Calculated properties

MS-PBEl run on Ga₃AlP₂Sb₂ [P3m1] finished: density of states within about 0.2 eV of the Fermi energy = 0.029 states/eV per atom
PBEsol run on Ta₂V₄C₃ [P3m1] (remark: doubtful: the average over energy may be far from the value at the Fermi level itself, and can even change the other way) finished: density of states within about 0.2 eV of the Fermi energy = 0.426 states/eV per atom
r²SCAN run on TiFe₂Co₂Au [Imm2], under biaxial strain of +1% in the (001) plane (remark: doubtful) finished: density of states within about 0.2 eV of the Fermi energy = 0.573 states/eV per atom, spin polarization around the Fermi energy = -34.07 %, maximum local spin moment = 2.823 μB, energy relative to the unstrained structure = 2.103 meV/atom, mean in-plane normal stress in the tension-positive convention = 2.460 GPa
mBEEF run on Zr3CN2 [P-3m1] finished: density of states within about 0.2 eV of the Fermi energy = 0.295 states/eV per atom
GAM run on CoCuPd₈ [Cmmm], P = 9 GPa finished: density of states within about 0.2 eV of the Fermi energy = 1.454 states/eV per atom, spin polarization around the Fermi energy = -64.35 %, maximum local spin moment = 2.250 μB
PBEsol run on BaLaCuO₄ [I4mm] finished: density of states within about 0.2 eV of the Fermi energy = 0.263 states/eV per atom, shear modulus (VRH average) = 57.81 GPa, polycrystalline Young's modulus (Hill) = 151.7 GPa, elastic constant C11 = 225.3 GPa, elastic constant C12 = 74.40 GPa, elastic constant C13 = 108.8 GPa
OFR2 run on Co2Si [Fm-3m], +1% biaxial strain in the (001) plane finished: density of states within about 0.2 eV of the Fermi energy = 1.391 states/eV per atom, ⟨v_F⟩ = 3.053 10⁵ m/s, spin polarization around the Fermi energy = -32.34 %, maximum local spin moment = 0.208 μB, energy relative to the unstrained structure = 1.929 meV/atom, mean in-plane normal stress in the tension-positive convention = 3.041 GPa
PBEsol run on CaPtCu₂ [R3m], using the CaNiCu₂ cell parameters finished: density of states within about 0.2 eV of the Fermi energy = 0.389 states/eV per atom, ⟨v_F⟩ = 5.898 10⁵ m/s
LDA run on SrMgZn₂Ge₂ [P-3m1], under biaxial strain of -2.4% in the (0001) plane finished: density of states within about 0.2 eV of the Fermi energy = 0.175 states/eV per atom
r²SCAN run on Ta₂W [C2/m] finished: density of states within about 0.2 eV of the Fermi energy = 0.889 states/eV per atom
PBEsol run on WMoSn [I4/mmm], under biaxial strain of -1% in the (001) plane finished: density of states within about 0.2 eV of the Fermi energy = 0.333 states/eV per atom, energy relative to the unstrained structure = 3.791 meV/atom, mean in-plane normal stress in the tension-positive convention = -3.393 GPa
rSCAN run on TiRu₂ [Cmmm] finished: density of states within about 0.2 eV of the Fermi energy = 1.125 states/eV per atom